[r2SCAN] AgHg2InSe4 [Cm, #8]: compression modulus = 45 GPa